r2SCAN gives Na3Sc3PuS8 (space group R-3m) a Bader volume averaged over Na sites of 9.3 Å³, a Bader volume averaged over Sc sites of 10.2 Å³, a Bader volume averaged over Pu sites of 18.2 Å³ and a Bader volume averaged over S sites of 31.6 Å³.

r²SCAN+rVV10 predicts that triclinic C30H32N2 (space group #2) has a Bader volume averaged over C sites of 10.4 Å³, a Bader volume averaged over H sites of 6.9 Å³ and a Bader volume averaged over N sites of 11.7 Å³.

r2SCAN gives tetragonal Ta-Ga compound Ta5Ga3 (space group #140) a Bader volume averaged over Ta sites of 16.8 Å³ and a Bader volume averaged over Ga sites of 16.4 Å³.

r²SCAN+U predicts that trigonal HgNiCoF6 (mercury nickel cobalt fluoride) (space group #163) has a Bader volume averaged over Hg sites of 18.4 Å³, a Bader volume averaged over Ni sites of 8.8 Å³, a Bader volume averaged over Co sites of 9.2 Å³ and a Bader volume averaged over F sites of 13.6 Å³.

r2SCAN gives orthorhombic AgPtInO4 (silver platinum indium oxide) (space group #74) a Bader volume averaged over Ag sites of 21.0 Å³, a Bader volume averaged over Pt sites of 13.2 Å³, a Bader volume averaged over In sites of 12.4 Å³ and a Bader volume averaged over O sites of 12.0 Å³.

r²SCAN+rVV10 predicts that Cs2Bi2US6 (space group C2/m) has a Bader volume averaged over Cs sites of 37.7 Å³, a Bader volume averaged over Bi sites of 22.2 Å³, a Bader volume averaged over U sites of 19.9 Å³ and a Bader volume averaged over S sites of 32.5 Å³.

r2SCAN predicts that Co (space group Im-3m) has a Bader volume averaged over Co sites of 11.0 Å³.

r²SCAN+rVV10 predicts that monoclinic InI3 (indium iodide) (space group #15) has a Bader volume averaged over In sites of 19.8 Å³ and a Bader volume averaged over I sites of 51.0 Å³.

r²SCAN+rVV10 predicts that hexagonal CsRbY2S4 (cesium rubidium yttrium sulfide) (space group #187) has a Bader volume averaged over Cs sites of 34.7 Å³, a Bader volume averaged over Rb sites of 27.3 Å³, a Bader volume averaged over Y sites of 14.6 Å³ and a Bader volume averaged over S sites of 32.7 Å³.

r2SCAN predicts that monoclinic Ca-Ag-Ga compound Ca3Ag7Ga4 (space group #12) has a Bader volume averaged over Ca sites of 14.3 Å³, a Bader volume averaged over Ag sites of 22.8 Å³ and a Bader volume averaged over Ga sites of 20.2 Å³.

r²SCAN+rVV10 predicts that orthorhombic Cd1 F2 O1 Pb1 (space group #63) has a Bader volume averaged over Pb sites of 20.8 Å³, a Bader volume averaged over Cd sites of 14.8 Å³, a Bader volume averaged over O sites of 14.3 Å³ and a Bader volume averaged over F sites of 13.6 Å³.

r2SCAN gives tetragonal Mg-Cu-In compound MgCuIn4 (space group #140) a Bader volume averaged over Mg sites of 7.1 Å³, a Bader volume averaged over Cu sites of 18.7 Å³ and a Bader volume averaged over In sites of 26.7 Å³.

r2SCAN predicts that Ca2Ir4Ge3As (space group P-4m2) has a Bader volume averaged over Ca sites of 13.1 Å³, a Bader volume averaged over Ir sites of 22.9 Å³, a Bader volume averaged over Ge sites of 15.2 Å³ and a Bader volume averaged over As sites of 16.8 Å³.

r2SCAN gives trigonal As1 C1 Hf1 Ti1 (space group #164) a Bader volume averaged over Hf sites of 12.4 Å³, a Bader volume averaged over Ti sites of 9.2 Å³, a Bader volume averaged over C sites of 14.6 Å³ and a Bader volume averaged over As sites of 22.2 Å³.

r2SCAN predicts that orthorhombic As1 Cu3 O6 (space group #36) has a Bader volume averaged over Cu sites of 10.4 Å³, a Bader volume averaged over As sites of 8.1 Å³ and a Bader volume averaged over O sites of 13.7 Å³.

r2SCAN predicts that monoclinic Ba3La2UN6 (barium lanthanum uranium nitride) (space group #12) has a Bader volume averaged over Ba sites of 24.9 Å³, a Bader volume averaged over La sites of 20.2 Å³, a Bader volume averaged over U sites of 15.7 Å³ and a Bader volume averaged over N sites of 16.7 Å³.